Calculated properties

Q: What does transition-state theory on r2SCAN+rVV10 give for the reaction Hf(NMe2)4 → Hf(NMe2)3* + NMe2* (Hf(NMe2)4 = tetrakis(dimethylamido)hafnium) at a full inhibitor layer of butylphosphonic acid (bound by BuPO3H2 → PC4H10O3* + ½ H2; 5.4 per nm²), less one molecule per cell, on bare Cu(111) slab (1.48 nm² cell, gas at 10 Pa) (remark: not checked against measurements; a surface atom is drawn up, over an unknown barrier; from a constrained structure, not a true saddle; the final products' energy is unknown; the inhibitors move aside, over an unknown barrier; the reference layer relaxed to a lower form; with estimated vibrations)?
A: The lg(r_net / s⁻¹) per site, competing pathways excluded, T = 150 °C is -45.6, the lg(r_net / s⁻¹) per site, competing pathways excluded, T = 250 °C is -37.9 and the lg(r_net / s⁻¹) per site, competing pathways excluded, T = 350 °C is -32.7.

Task: estimate the transition-state theory on r2SCAN+rVV10 result for the reaction MoCl5 → MoCl4* + Cl* on amorphous WO3 with 4.1 OH per nm² (a model of tungsten's native oxide) (1.46 nm² cell, gas at 10 Pa) (remark: this method missed its lab check on sticking probabilities; one patch of a glass that a learned potential made; the product can fall back, so it assumes a further step that takes 1 s; the saddle may be that of another motion; with estimated vibrations).
Answer: lg(r_net / s⁻¹) per site, competing pathways excluded, T = 150 °C -3.0, lg(r_net / s⁻¹) per site, competing pathways excluded, T = 250 °C -3.6, lg(r_net / s⁻¹) per site, competing pathways excluded, T = 350 °C -5.2 and lg(r_net / s⁻¹) per site, competing pathways excluded, T = 450 °C -6.3

Task: estimate the transition-state theory on optB88-vdW//r2SCAN+rVV10 result for the reaction O-H* + Ru(tmm)(CO)3 → O-Ru(CO)3(tmm·H)* (Ru(tmm)(CO)3 = tricarbonyl(trimethylenemethane)ruthenium) at a full inhibitor layer of bis(dimethylamino)dimethylsilane (bound by SiMe2(NMe2)2 + H* → SiC4H12N* + C2H7N; 2.0 per nm²), less one molecule per cell, on amorphous TiO2 with 4.1 OH per nm² (1.46 nm² cell, gas at 10 Pa) (remark: not checked against measurements; one patch of a glass that a learned potential made; the product can fall back, so it assumes a further step that takes 1 s; with estimated vibrations).
Answer: lg(r_net / s⁻¹) per site, competing pathways excluded, T = 150 °C -3.8, lg(r_net / s⁻¹) per site, competing pathways excluded, T = 250 °C -5.6 and lg(r_net / s⁻¹) per site, competing pathways excluded, T = 350 °C -6.9

Q: What does transition-state theory on ωB97M-V//r2SCAN+rVV10 give for the reaction O-H* + HfCp(NMe2)3 → O-Hf(C5H5)(NMe2)2* + HNMe2 (HfCp(NMe2)3 = (cyclopentadienyl)tris(dimethylamido)hafnium) at a full inhibitor layer of butyltrihydroxysilane (bound by Si(nBu)(OH)3 + H* → SiC4H11O2* + H2O; 2.8 per nm²), less one molecule per cell, on amorphous SiO2 film surface with an areal OH density of 4.1/nm² (1.45 nm² cell, gas at 10 Pa) (remark: not checked against measurements; one patch of a glass that a learned potential made; the slab has a lower form; with estimated vibrations)?
A: The lg(r_net / s⁻¹) per site, competing pathways excluded, T = 150 °C is 4.1, the lg(r_net / s⁻¹) per site, competing pathways excluded, T = 250 °C is 4.1 and the lg(r_net / s⁻¹) per site, competing pathways excluded, T = 350 °C is 3.9.

Task: estimate the transition-state theory on optB88-vdW//r2SCAN+rVV10 result for the reaction O-H* + AsH3 → O-AsH2* + H2 on amorphous HfO2 film surface with an areal OH density of 6.7/nm² (1.19 nm² cell, gas at 10 Pa) (remark: r2SCAN+rVV10 missed its lab check on sticking probabilities; a lower path may exist; one patch of a glass that a learned potential made; with estimated vibrations).
Answer: lg(r_net / s⁻¹) per site, competing pathways excluded, T = 150 °C -19.8, lg(r_net / s⁻¹) per site, competing pathways excluded, T = 250 °C -15.8, lg(r_net / s⁻¹) per site, competing pathways excluded, T = 350 °C -13.1 and lg(r_net / s⁻¹) per site, competing pathways excluded, T = 450 °C -11.1

Task: estimate the transition-state theory on r2SCAN+rVV10 result for the reaction Mo(MeCp)(CO)2(NO) → O* + C8H7MoNO2* (Mo(MeCp)(CO)2(NO) = dicarbonyl(methylcyclopentadienyl)(nitrosyl)molybdenum) at a full inhibitor layer of bis(dimethylamino)dimethylsilane (bound by SiMe2(NMe2)2 → SiC6H17N2* + ½ H2; 2.0 per nm²), less one molecule per cell, on bare Mo(110) slab (1.54 nm² cell, gas at 10 Pa) (remark: not checked against measurements; from a constrained structure, not a true saddle; with estimated vibrations).
Answer: lg(r_net / s⁻¹) per site, competing pathways excluded, T = 150 °C 4.2, lg(r_net / s⁻¹) per site, competing pathways excluded, T = 250 °C 4.2 and lg(r_net / s⁻¹) per site, competing pathways excluded, T = 350 °C 4.1

Task: estimate the transition-state theory on r2SCAN+rVV10 result for the reaction Hf(NMe2)4 → C8H23HfN4* + H* (by C-H scission; Hf(NMe2)4 = tetrakis(dimethylamido)hafnium) at a full inhibitor layer of aniline (bound by aniline → C6H6N* + ½ H2; 2.0 per nm²), less one molecule per cell, on bare W(110) slab (1.48 nm² cell, gas at 10 Pa) (remark: not checked against measurements; an unconfirmed saddle; with estimated vibrations).
Answer: lg(r_net / s⁻¹) per site, competing pathways excluded, T = 150 °C 4.1, lg(r_net / s⁻¹) per site, competing pathways excluded, T = 250 °C 4.1 and lg(r_net / s⁻¹) per site, competing pathways excluded, T = 350 °C 4.0

Task: estimate the transition-state theory on optB88-vdW//r2SCAN+rVV10 result for the reaction Ru(chd)(CO)3 → Ru(chd)(CO)2* + CO* (Ru(chd)(CO)3 = tricarbonyl(1,3-cyclohexadiene)ruthenium) at a full inhibitor layer of butanethiol (bound by BuSH → C4H9S* + ½ H2; 5.6 per nm²), less one molecule per cell, on TiN (100), bare (1.78 nm² cell, gas at 10 Pa) (remark: not checked against measurements; an upper limit; from a constrained structure, not a true saddle; the final products' energy is unknown; the inhibitors move aside, over an unknown barrier; the reference layer relaxed to a lower form; the true top may be higher; with estimated vibrations).
Answer: lg(r_net / s⁻¹) per site, competing pathways excluded, T = 150 °C -25.5, lg(r_net / s⁻¹) per site, competing pathways excluded, T = 250 °C -21.2 and lg(r_net / s⁻¹) per site, competing pathways excluded, T = 350 °C -18.2

Task: estimate the transition-state theory on optB88-vdW//r2SCAN+rVV10 result for the reaction O-H* + MoO2Br2 → O-MoOBr2(OH)* on OH-terminated a-MoO3 (4.1 OH/nm²) as a model for molybdenum native oxide (1.46 nm² cell, gas at 10 Pa) (remark: r2SCAN+rVV10 missed its lab check on sticking probabilities; an upper limit; from a constrained structure, not a true saddle; one patch of a glass that a learned potential made; the product can fall back, so it assumes a further step that takes 1 s; with estimated vibrations).
Answer: lg(r_net / s⁻¹) per site, competing pathways excluded, T = 150 °C -6.2, lg(r_net / s⁻¹) per site, competing pathways excluded, T = 250 °C -7.7, lg(r_net / s⁻¹) per site, competing pathways excluded, T = 350 °C -8.7 and lg(r_net / s⁻¹) per site, competing pathways excluded, T = 450 °C -9.5

Task: estimate the transition-state theory on HSE06-D3(BJ)//r2SCAN+rVV10 result for the reaction PH2(tBu) → C4H10P* + H* (by P-H scission, with the H going to the surface's N or O, opening one of the surface's Si-N bonds; PH2(tBu) = (tert-butyl)phosphine) on amorphous Si2N2O functionalized with NH2 at 1.7/nm², OH at 3.4/nm² and NH at 3.4/nm² (1.18 nm² cell, gas at 10 Pa) (remark: r2SCAN+rVV10 missed its lab check on sticking probabilities; its edge-sharing tetrahedra may be unusually reactive; one patch of a glass that a learned potential made; the product can fall back, so it assumes a further step that takes 1 s; the slab has a lower form).
Answer: lg(r_net / s⁻¹) per site, competing pathways excluded, T = 150 °C -14.5, lg(r_net / s⁻¹) per site, competing pathways excluded, T = 250 °C -11.8, lg(r_net / s⁻¹) per site, competing pathways excluded, T = 350 °C -10.2 and lg(r_net / s⁻¹) per site, competing pathways excluded, T = 450 °C -10.2

Task: estimate the transition-state theory on r2SCAN+rVV10 result for the reaction [C2H3O2]* + Ru(tmm)(CO)3 → [C2H3O2]Ru(tmm)(CO)2* + CO (Ru(tmm)(CO)3 = tricarbonyl(trimethylenemethane)ruthenium) at a full inhibitor layer of acetic acid (bound by AcOH + OH* → C2H3O2* + H2O; 5.7 per nm²) on native cobalt oxide, modelled as wurtzite CoO(0001) with 5.7 bridging OH/nm² (1.40 nm² cell, gas at 10 Pa) (remark: not checked against measurements; an unconfirmed saddle; with estimated vibrations).
Answer: lg(r_net / s⁻¹) per site, competing pathways excluded, T = 150 °C -22.5, lg(r_net / s⁻¹) per site, competing pathways excluded, T = 250 °C -18.3 and lg(r_net / s⁻¹) per site, competing pathways excluded, T = 350 °C -15.5

Q: What does transition-state theory on HSE06-D3(BJ)//r2SCAN+rVV10 give for the reaction Cl* + SiH3Cl → H* + SiH2Cl2 on Cl-passivated Si(100)-2×1 with each dimer atom bonded to one Cl (1.18 nm² cell, gas at 10 Pa) (remark: r2SCAN+rVV10 missed its lab check on sticking probabilities)?
A: The lg(r_net / s⁻¹) per site, competing pathways excluded, T = 150 °C is -14.4, the lg(r_net / s⁻¹) per site, competing pathways excluded, T = 250 °C is -11.5, the lg(r_net / s⁻¹) per site, competing pathways excluded, T = 350 °C is -9.6 and the lg(r_net / s⁻¹) per site, competing pathways excluded, T = 450 °C is -8.1.

Task: estimate the transition-state theory on r2SCAN+rVV10 result for the reaction Hf(NMe2)4 → C8H23HfN4* + H* (by C-H scission; Hf(NMe2)4 = tetrakis(dimethylamido)hafnium) at a full inhibitor layer of aniline (bound by aniline → C6H6N* + ½ H2; 4.3 per nm²), less one molecule per cell, on NiAl (110), bare (0.92 nm² cell, gas at 10 Pa) (remark: not checked against measurements; a product has no bond to the surface, and might desorb; assumes that the H is carried off; crowded by its periodic images; with estimated vibrations).
Answer: lg(r_net / s⁻¹) per site, competing pathways excluded, T = 150 °C -13.6, lg(r_net / s⁻¹) per site, competing pathways excluded, T = 250 °C -12.3 and lg(r_net / s⁻¹) per site, competing pathways excluded, T = 350 °C -11.4

Q: What does transition-state theory on rev-vdW-DF2//r2SCAN+rVV10 give for the reaction O-H* + MoO2Cl2 → O-MoO2Cl* + HCl at a full inhibitor layer of 1,2,4-triazole (bound by triazole + OH* → C2H2N3* + H2O; 2.7 per nm²) on amorphous Al2O3 film surface with an areal OH density of 7.2/nm² (1.11 nm² cell, gas at 10 Pa) (remark: not checked against measurements; from a constrained structure, not a true saddle; one patch of a glass that a learned potential made; the slab has a lower form; with estimated vibrations)?
A: The lg(r_net / s⁻¹) per site, competing pathways excluded, T = 250 °C is 0.4, the lg(r_net / s⁻¹) per site, competing pathways excluded, T = 400 °C is 0.2 and the lg(r_net / s⁻¹) per site, competing pathways excluded, T = 550 °C is 0.2.

Q: What does transition-state theory on r2SCAN+rVV10 give for the reaction Ru(tmm)(CO)3 → C7H5O3Ru* + H* (by C-H scission; Ru(tmm)(CO)3 = tricarbonyl(trimethylenemethane)ruthenium) at a full inhibitor layer of benzenethiol (bound by PhSH → C6H5* + S* + ½ H2; 1.9 per nm²) on bare Ru(0001) slab (1.57 nm² cell, gas at 10 Pa) (remark: not checked against measurements; assumes that the H is carried off; the inhibitors move aside, over an unknown barrier; with estimated vibrations)?
A: The lg(r_net / s⁻¹) per site, competing pathways excluded, T = 150 °C is -12.9, the lg(r_net / s⁻¹) per site, competing pathways excluded, T = 250 °C is -10.6 and the lg(r_net / s⁻¹) per site, competing pathways excluded, T = 350 °C is -9.1.

Q: What does transition-state theory on rev-vdW-DF2//r2SCAN+rVV10 give for the reaction RuCpEt(CO)2 → Ru(C5H5)Et(CO)* + CO (RuCpEt(CO)2 = dicarbonyl(cyclopentadienyl)(ethyl)ruthenium) at a full inhibitor layer of acetic acid (bound by AcOH + NH2* → C2H3O2* + NH3; 4.3 per nm²), less one molecule per cell, on amorphous Si3N4, surface groups: 4.3 NH2/nm² + 4.3 NH/nm² (1.16 nm² cell, gas at 10 Pa) (remark: not checked against measurements; an unconfirmed saddle; its edge-sharing tetrahedra may be unusually reactive; one patch of a glass that a learned potential made; the separated products may be too high; the slab has a lower form; with estimated vibrations)?
A: The lg(r_net / s⁻¹) per site, competing pathways excluded, T = 150 °C is -21.5, the lg(r_net / s⁻¹) per site, competing pathways excluded, T = 250 °C is -17.5 and the lg(r_net / s⁻¹) per site, competing pathways excluded, T = 350 °C is -14.8.

Q: What does transition-state theory on rev-vdW-DF2//r2SCAN+rVV10 give for the reaction Hf(NMe2)4 → Hf(NMe2)3* + NMe2* (Hf(NMe2)4 = tetrakis(dimethylamido)hafnium) at a full inhibitor layer of trimethoxy(propyl)silane (bound by Si(nPr)(OMe)3 → SiC6H15O3* + ½ H2; 1.8 per nm²) on bare Pt(111) slab (1.67 nm² cell, gas at 10 Pa) (remark: not checked against measurements; an unconfirmed saddle; the product can fall back, so it assumes a further step that takes 1 s; with estimated vibrations)?
A: The lg(r_net / s⁻¹) per site, competing pathways excluded, T = 150 °C is -15.6, the lg(r_net / s⁻¹) per site, competing pathways excluded, T = 250 °C is -16.1 and the lg(r_net / s⁻¹) per site, competing pathways excluded, T = 350 °C is -16.5.

Q: What does transition-state theory on HSE06-D3(BJ)//r2SCAN+rVV10 give for the reaction Cl* + SiHCl3 → H* + SiCl4 on chlorine-passivated Si0.5Ge0.5(100)-(2×1) surface with a single Cl on every dimer atom (1.22 nm² cell, gas at 10 Pa) (remark: r2SCAN+rVV10 missed its lab check on sticking probabilities; one random arrangement of the alloy)?
A: The lg(r_net / s⁻¹) per site, competing pathways excluded, T = 150 °C is -17.4, the lg(r_net / s⁻¹) per site, competing pathways excluded, T = 250 °C is -14.1, the lg(r_net / s⁻¹) per site, competing pathways excluded, T = 350 °C is -11.9 and the lg(r_net / s⁻¹) per site, competing pathways excluded, T = 450 °C is -10.2.